Simulation summary

MoRu₃ (P6̄m2, hexagonal)
functional: r²SCAN
shear modulus: 151 GPa
Young's modulus: 391 GPa

Th₂FeC₂ (I4/mmm, tetragonal)
functional: r²SCAN
shear modulus: 72 GPa
Young's modulus: 183 GPa

Y₆Co₃Ni (Cm, monoclinic)
functional: r²SCAN
shear modulus: 23 GPa
Young's modulus: 61 GPa

Fe2Co (P-3m1)
functional: r²SCAN
shear modulus: 104 GPa
Young's modulus: 265 GPa

Ta₂Co₃Ge (P6₃/mmc, hexagonal)
functional: r²SCAN
shear modulus: 109 GPa
Young's modulus: 280 GPa

KV₂I₆ (C2/m, monoclinic)
functional: r²SCAN+U+rVV10
shear modulus: 8 GPa
Young's modulus: 20 GPa

B₃PS₂ (R3m, rhombohedral)
functional: r²SCAN+rVV10
shear modulus: 58 GPa
Young's modulus: 137 GPa

Ba₄LaTi₅H₆O₉ (R3m, rhombohedral)
functional: r²SCAN
shear modulus: 57 GPa
Young's modulus: 145 GPa

PbBiTe3 (R-3)
functional: r²SCAN+rVV10
shear modulus: 12 GPa
Young's modulus: 31 GPa

CoPtSi (Pnma, orthorhombic)
functional: r²SCAN
shear modulus: 74 GPa
Young's modulus: 198 GPa

CaF₂ (calcium fluoride) (C2/m, monoclinic)
functional: r²SCAN
shear modulus: 21 GPa
Young's modulus: 53 GPa
measured: CaF2 (Fm-3m): Young's modulus = 96.5 GPa (single crystal); CaF2 (fluorite, Fm-3m): shear modulus = 42.4 GPa (298 K, Voigt-Reuss-Hill average)

MoCuAsS (R3m, rhombohedral)
functional: r²SCAN+rVV10
shear modulus: 63 GPa
Young's modulus: 164 GPa

Mn₃GeP₄ (Cm, monoclinic)
functional: r²SCAN
shear modulus: 14 GPa
Young's modulus: 39 GPa

FeCrO3 (R-3)
functional: r²SCAN+U
shear modulus: 103 GPa
Young's modulus: 267 GPa

NbV₄Ga₃ (P4/mmm, tetragonal)
functional: r²SCAN
shear modulus: 60 GPa
Young's modulus: 156 GPa

BaMn₂N₂ (Pnma, orthorhombic)
functional: r²SCAN
shear modulus: 34 GPa
Young's modulus: 91 GPa

Ta₄Re₃C₄ (I4/mmm, tetragonal)
functional: GGA-PBEsol
shear modulus: 205.8 GPa
Young's modulus: 516 GPa

Mn7Si2O18 (P42/mnm)
functional: r²SCAN+U
shear modulus: 141 GPa
Young's modulus: 359 GPa

MnPdPt (I4/mmm, tetragonal)
functional: r²SCAN
shear modulus: 73 GPa
Young's modulus: 193 GPa

(NH₄)₃Ta₃Cl₁₀ (R3̄m, rhombohedral)
functional: r²SCAN
shear modulus: 3 GPa
Young's modulus: 8 GPa

Na₂InBi (Fm3̄m, cubic)
functional: r²SCAN+rVV10
shear modulus: 21 GPa
Young's modulus: 51 GPa

AgSbTeSe (P3m1, trigonal)
functional: r²SCAN+rVV10
shear modulus: 13 GPa
Young's modulus: 37 GPa

Ba₂Zn₂Be₂Mn₂As₂Te₅ (I4̄m2, tetragonal)
functional: r²SCAN+rVV10
shear modulus: 29 GPa
Young's modulus: 73 GPa

CsBaSi2NH6F22 (P1)
functional: r²SCAN
shear modulus: 5 GPa
Young's modulus: 13 GPa